At the r2SCAN meta-GGA level, carbon-site silicon in tungsten semicarbide (space group P-31m, no. 162) (most stable of the symmetry-inequivalent sites) (remark: not checked against measurements) shows a solution energy of Si relative to bulk Si and diamond of 3.42 eV.